compound	system	theory	remark	result
pristine TiN(100)	inhibitor layer of benzaldehyde (bound by benzaldehyde → benzaldehyde*), 1.78 nm² surface unit cell, packing density 0.6 molecules/nm²	r²SCAN+rVV10	-	A_vdW/A_surface, with A_vdW the area covered by the molecules' van der Waals spheres 0.23; maximum opening diameter 10.5 Å; mean height of the topmost atoms of the molecules above the surface 3.4 Å
amorphous SiO2 with 4.1 OH per nm²	reaction O-H* + Ir(MeCp)(chd) → O-Ir(chd)* + MeCpH (Ir(MeCp)(chd) = (1,3-cyclohexadiene)(methylcyclopentadienyl)iridium) at a full inhibitor layer of (dimethylamino)trimethylsilane (bound by SiMe3(NMe2) + H* → SiC3H9* + C2H7N; 2.8 per nm²), 1.45 nm² cell	HSE06-D3(BJ)//r²SCAN+rVV10	not checked against measurements; from a constrained structure, not a true saddle; one patch of a glass that a learned potential made; the slab has a lower form	ΔETS (vs. separated reactants) 3.58 eV; ΔE‡ (from the adsorbed state) 4.26 eV; ΔETS, inhibited minus uninhibited surface, each at its best site 2.77 eV
clean Cu(110) surface	MoCl5 adsorbed on a full inhibitor layer of aniline (bound by aniline → C6H6N* + ½ H2; 3.7 per nm²), 1.08 nm² slab cell, gas phase at 10 Pa	transition-state theory on r²SCAN+rVV10	not checked against measurements; each molecule is taken to wait as the bound ion; it binds more strongly between the inhibitors; the adsorbed precursor is ionized, so this holds only at about one per cell; with estimated vibrations	base-10 logarithm of the equilibrium fractional coverage of the intact adsorbate at 400 °C, without reactions -2.2
amorphous HfO2 with 6.7 OH/nm²	HfCl4 adsorbed on a full inhibitor layer of aniline (bound by aniline + OH* → C6H6N* + H2O; 4.2 per nm²), less one molecule per cell,, 1.19 nm² slab cell, gas phase at 10 Pa	transition-state theory on optB88-vdW//r²SCAN+rVV10	not checked against measurements; it binds more strongly between the inhibitors; one patch of a glass that a learned potential made; rates may be too high at low temperature; with estimated vibrations	base-10 logarithm of the equilibrium fractional coverage of the intact adsorbate at 250 °C, without reactions -6.2
bare W(110)	reaction Hf(NMe2)4 → C8H23HfN4* + H* (by C-H scission; Hf(NMe2)4 = tetrakis(dimethylamido)hafnium) at a full inhibitor layer of phenol (bound by phenol → C6H5O* + ½ H2; 2.7 per nm²), 1.48 nm² cell	r²SCAN+rVV10	not checked against measurements	ΔETS (vs. separated reactants) -0.08 eV; ΔE‡ (from the adsorbed state) 0.95 eV; ΔETS, inhibited minus uninhibited surface, each at its best site 3.54 eV
clean Ru(0001) surface	reaction [C6H9]* + RuO4 → [C6H9]O2RuO2* at a full inhibitor layer of 1-hexyne (bound by BuCCH → C6H9* + ½ H2; 6.3 per nm²), less one molecule per cell,, 1.57 nm² slab cell, gas phase at 10 Pa	transition-state theory on optB88-vdW//r²SCAN+rVV10	not checked against measurements; from a constrained structure, not a true saddle; the adsorbed precursor is ionized, so this holds only at about one per cell; the rate leaves out the wait in a deeper state, so may be far too fast; the top may be a constrained point on the way into the layer; with estimated vibrations	log10 of the net turnover frequency in s⁻¹ at 150 °C, neglecting competing reactions 4.3; log10 of the net turnover frequency in s⁻¹ at 250 °C, neglecting competing reactions 4.2; log10 of the net turnover frequency in s⁻¹ at 350 °C, neglecting competing reactions 3.7
(0001) surface of wurtzite CoO bearing 5.7 bridging OH groups per square nanometre, representing cobalt native oxide	tricarbonyl(trimethylenemethane)ruthenium adsorbed on a full inhibitor layer of ethanol (bound by EtOH + OH* → C2H5O* + H2O; 5.7 per nm²), less one molecule per cell,, surface cell area 1.40 nm²	r²SCAN+rVV10	not checked against measurements	adsorption energy for molecular (undissociated) adsorption, negative if favourable -0.42 eV
clean Co(0001) surface	reaction Ru(tmm)(CO)3 → Ru(tmm)(CO)2* + CO* (Ru(tmm)(CO)3 = tricarbonyl(trimethylenemethane)ruthenium) at a full inhibitor layer of trimethoxy(propyl)silane (bound by Si(nPr)(OMe)3 → SiC6H15O3* + ½ H2; 1.4 per nm²), surface cell area 1.47 nm²	optB88-vdW//r²SCAN+rVV10	not checked against measurements; from a constrained structure, not a true saddle; the inhibitors move aside, over an unknown barrier	ΔETS (vs. separated reactants) -2.34 eV
2×1 reconstruction of Si(100) with one OH and one H coadsorbed on each dimer and OH at the same end of every dimer in a row	tricarbonyl(2,3-dimethylbutadiene)ruthenium adsorbed, surface cell area 1.18 nm²	transition-state theory on ωB97M-V//r²SCAN+rVV10	not checked against measurements	Arrhenius E_des for intact molecular desorption at 250 °C 0.62 eV; lg(k_des/s⁻¹), molecular desorption, T = 150 °C 10.7; lg(k_des/s⁻¹), molecular desorption, T = 250 °C 12.2; lg(k_des/s⁻¹), molecular desorption, T = 350 °C 13.1
bare Mo(110)	Si(NCO)4 adsorbed on a full inhibitor layer of aniline (bound by aniline → C6H6N* + ½ H2; 2.6 per nm²), 1.54 nm² cell	transition-state theory on rev-vdW-DF2//r²SCAN+rVV10	not checked against measurements; with estimated vibrations	Arrhenius E_des for intact molecular desorption at 250 °C 0.53 eV; lg(k_des/s⁻¹), molecular desorption, T = 150 °C 11.4; lg(k_des/s⁻¹), molecular desorption, T = 250 °C 12.6
hydroxylated monoclinic ZrO2(-111), with 4.5 bridging OH per nm²	tetrakis(dimethylamido)hafnium adsorbed on a full inhibitor layer of acetylacetone (enol) (bound by Hacac + OH* → C5H7O2* + H2O; 3.0 per nm²), less one molecule per cell,, 1.33 nm² cell	r²SCAN+rVV10	not checked against measurements; the reference layer relaxed to a lower form	adsorption energy for molecular (undissociated) adsorption, negative if favourable -1.00 eV